Simulation summary

At the r2SCAN meta-GGA level, Y<sub>6</sub>PSe<sub>3</sub>S<sub>2</sub> (space group C2/m) shows a near-Fermi-level density of states (DOS, window half-width ≈ 0.4 eV) of 0.361 states/eV per atom. At the HSE06 hybrid DFT level, a (010)-oriented surface of PdFeSb<sub>4</sub> (space group P2<sub>1</sub>/c) (film thickness 9.5 Å) (remark: doubtful: the cells may differ in a second way, such as a distortion that only some of them made, so their differences needn't come from the stated change) shows a near-Fermi-level density of states (DOS, window half-width ≈ 0.2 eV) of 0.338 states/eV per atom. At the GGA-PBEsol level, a (100)-oriented surface of Zn<sub>6</sub>Au<sub>2</sub>Pd (space group C2/m) (film thickness 4.2 Å) shows a surface formation energy of 1.3 J m⁻². According to HSE06 hybrid DFT, Ga<sub>2</sub>Mn<sub>2</sub>Se<sub>5</sub> (space group P-3m1) (remark: not the ground state) has a highest spin magnetic moment among all atomic sites of 4.595 μB. According to r2SCAN meta-GGA, a (010)-oriented surface of YbBr<sub>2</sub> (space group Pbcn) (film thickness 8.1 Å) has a calculated energy band gap of 0.9 eV. At the HSE06 hybrid DFT level, a (100)-oriented surface of NiCo<sub>3</sub>Mn<sub>4</sub> (space group I4/mmm) (film thickness 10.0 Å) shows a calculated energy band gap of 0.0 eV. According to r²SCAN+SOC, a (100)-oriented surface of AgYCaS<sub>3</sub> (space group P2<sub>1</sub>/m) (film thickness 14.6 Å) (remark: doubtful: it includes the strain energy of another functional's geometry) has a surface formation energy of 0.9 J m⁻². According to HSE06 hybrid DFT, a (010)-oriented surface of Lu<sub>2</sub>Te<sub>3</sub> (space group Fddd) (film thickness 11.9 Å) has a surface formation energy of 0.4 J m⁻². According to r²SCAN+rVV10, a (0001)-oriented surface of ZrFe<sub>6</sub>Ge<sub>4</sub> (space group R-3m) (film thickness 13.1 Å) (remark: not the ground state) has a near-Fermi-level density of states (DOS, window half-width ≈ 0.2 eV) of 0.447 states/eV per atom, a spin polarization around the Fermi energy of -16.54 % and a highest spin magnetic moment among all atomic sites of 2.954 μB. According to r²SCAN+SOC, the (010) surface of Y2NiGe6 (space group Amm2) (7.9 Å film) (remark: doubtful) has a near-Fermi-level density of states (DOS, window half-width ≈ 0.2 eV) of 0.395 states/eV per atom. At the HSEsol level, a (001)-oriented surface of IrBaAs<sub>2</sub> (space group Cmcm) (film thickness 9.0 Å) shows an E<sub>vac</sub> − E<sub>F</sub> of 3.5 eV. At the optB88-vdW level, InCo<sub>4</sub>Se<sub>8</sub> (space group F-43m) shows a near-Fermi-level density of states (DOS, window half-width ≈ 0.4 eV) of 0.654 states/eV per atom. According to r2SCAN meta-GGA, a (010)-oriented surface of Sn<sub>3</sub>CuNi<sub>3</sub> (space group Cm) (film thickness 10.1 Å) has a surface formation energy of 1.1 J m⁻². According to GGA-PBEsol, a (110)-oriented slab of GaRuMg (~14 Å thick) has a near-Fermi-level density of states (DOS, window half-width ≈ 0.2 eV) of 0.601 states/eV per atom. According to HSE06 hybrid DFT, Mn4FeNi3Ge4 (space group Imm2) has a near-Fermi-level density of states (DOS, window half-width ≈ 0.4 eV) of 0.232 states/eV per atom, a spin polarization around the Fermi energy of -10.77 % and a highest spin magnetic moment among all atomic sites of 3.892 μB. According to GGA-PBEsol, MnRuCoGa (space group F-43m) (remark: without LO-TO splitting) has a highest optical phonon frequency at Γ of 250 cm-1. At the TM level, a F atom occupying an O lattice site (F_O) (site 3 of 3) in orthorhombic AsLiO₄Rb₂ (space group Cmc2₁, #36) (1 out of 24) (remark: doubtful: it includes the strain energy of another functional's geometry) shows a ΔE<sub>sub</sub> of 0.1 eV. At the HSE06 hybrid DFT level, the (110) surface of Pb3Sn2Se2Te3 (space group C2/m) (8.3 Å film) shows an IP of 4.9 eV. At the r²SCAN+rVV10 level, a (001)-oriented surface of Cr<sub>3</sub>V (space group Cmcm) (film thickness 8.1 Å) shows a near-Fermi-level density of states (DOS, window half-width ≈ 0.2 eV) of 0.871 states/eV per atom. According to r2SCAN meta-GGA, a neutral Sc vacancy (next to 8 Mg and 6 Sc) in CaMg5Sc4 (space group P4/mmm) (40-atom cell) has a near-Fermi-level density of states (DOS, window half-width ≈ 0.4 eV) of 0.982 states/eV per atom. According to GGA-PBEsol, the (101) surface of LaCoAs2 (space group P4/nmm) (10.9 Å film) has a near-Fermi-level density of states (DOS, window half-width ≈ 0.2 eV) of 0.600 states/eV per atom and a highest spin magnetic moment among all atomic sites of 0.000 μB. At the r²SCAN+D4 level, a neutral Ga-site vacancy (VGa) (next to 3 Al and 9 Ga) in AlGa<sub>3</sub>Ag (space group P6<sub>3</sub>mc) (vs. pure elements, 40 atoms/cell) (remark: doubtful) shows a formation energy E<sub>f</sub> of 0.2 eV. At the PET-OMat-S (machine-learned potential) level, C substituting for P in LaCo2SiP (space group I4mm) (1 in 5) shows a ΔE<sub>sub</sub> of 2.6 eV. At the MACE-MPA-0 (machine-learned potential) level, FeAg6Cu2 (space group Fmmm) shows a θ<sub>D</sub>^el of 243.6 K. At the HSE06 hybrid DFT level, a neutral Ni-site vacancy (VNi) in AlNiPdHf (space group P6<sub>3</sub>mc) (supercell of 32 atoms) shows a near-Fermi-level density of states (DOS, window half-width ≈ 0.4 eV) of 0.419 states/eV per atom. According to r2SCAN meta-GGA, InSbSe<sub>2</sub> (space group R-3m) has a calculated energy band gap of 0.0 eV. According to PET-MAD-S 1.6 (machine-learned potential), the (100) surface of Hf5C4N (space group C2/m) (9.4 Å film) has a surface formation energy of 4.3 J m⁻². According to HSE03, A15 PtTi<sub>3</sub> has a near-Fermi-level density of states (DOS, window half-width ≈ 0.4 eV) of 0.957 states/eV per atom, a Voigt–Reuss–Hill shear modulus of 51.22 GPa, a VRH Young's modulus of 139.9 GPa, an elastic stiffness coefficient c<sub>11</sub> of 257.0 GPa, an elastic stiffness coefficient c<sub>12</sub> of 132.2 GPa and an elastic stiffness coefficient c<sub>44</sub> of 44.89 GPa. At the GGA-PBEsol level, Li incorporated on the Au sublattice (Li<sub>Au</sub>) in A15 AuV<sub>3</sub> (substitution level 1/8) shows a ΔE<sub>sub</sub> of 1.8 eV. At the HISS level, Ga incorporated on the Au sublattice (GaAu) (next to 4 In and 4 Sb) in BiIn<sub>3</sub>Au<sub>3</sub>Sb<sub>2</sub> (space group P3m1) (substitution level 1/12) (remark: doubtful) shows a near-Fermi-level density of states (DOS, window half-width ≈ 0.4 eV) of 0.323 states/eV per atom. At the HSE06 hybrid DFT level, a neutral O-site vacancy (VO) (site 2 of 5) in UBaSi<sub>2</sub>O<sub>8</sub> (space group Cmcm) (vs. pure elements, 24 atoms/cell) (remark: doubtful: it includes the strain energy of another functional's geometry) shows a formation energy E<sub>f</sub> of 4.0 eV. According to HSE06 hybrid DFT, the (110) surface of SrAuAg (space group Pnma) (7.9 Å film) has a calculated energy band gap of 0.0 eV.